HISS predicts that platinum monoboride (PtB) (C2/m, No. 12) has a theoretical energy band gap of 0.00 eV. DFT-r2SCAN predicts that Ba2HfO4 (I4/mmm, No. 139) (on the lattice of Ba2GeO4) has a theoretical energy band gap of 3.69 eV. DFT-PBEsol predicts that Hf2Rh6C (Fm-3m, No. 225) has a theoretical energy band gap of 0.00 eV. DFT-PBEsol gives Na3Ba2CaP2As (Amm2, No. 38) a theoretical energy band gap of 1.10 eV. revTPSS predicts that RbKZn2Sb2 (P-3m1, No. 164) has a theoretical energy band gap of 0.73 eV. DFT-HSE06 predicts that SrSnHgO2Br2 (Cm) has a theoretical energy band gap of 3.11 eV. DFT-HSE06 predicts that Cu2HgSnSe2Te2 (Fmm2, No. 42) (+0.5% uniaxial strain along [010]) (remark: doubtful) has a theoretical energy band gap of 0.24 eV. HISS predicts that Ca2Nb2O7 (Cmc21) (on the lattice of Sr2Nb2O7) has a theoretical energy band gap of 5.14 eV. In the lab, unstrained Ca2Nb2O7 (phase not stated) shows a band gap of 4.3 eV (powder). HISS gives In5P2AsSb2 (R3m, No. 160) a theoretical energy band gap of 0.21 eV. DFT-HSE06 predicts that Na2LiSb (Fm-3m, No. 225) has a theoretical energy band gap of 1.18 eV. DFT-PBEsol predicts that Sr2SeTe (R-3m, No. 166) has a theoretical energy band gap of 1.61 eV. DFT (LDA) predicts that LiBaN (P42/mmc, No. 131) (on the lattice of LiSrN) has a theoretical energy band gap of 0.00 eV. DFT-HSE06 predicts that LaBiO3 (R-3, No. 148) (at 2 GPa) has a theoretical energy band gap of 3.96 eV. HSE06+D3(BJ) gives HfTiSe4 (P2/m, No. 10) (-2% biaxial strain in the (100) plane) a theoretical energy band gap of 0.00 eV. DFT-HSE06 predicts that Sc4S3O3 (C2, No. 5) has a theoretical energy band gap of 3.26 eV. HSEsol predicts that carborundum (SiC) (I212121, No. 24) (at 20 GPa) (remark: doubtful: the k-points may have missed a band edge, or a crossing of bands) has a theoretical energy band gap of 0.22 eV. In the lab, SiC (hexagonal, c = 1.5117 nm, P63mc) at ambient pressure shows a band gap of 2.86 eV (300 K).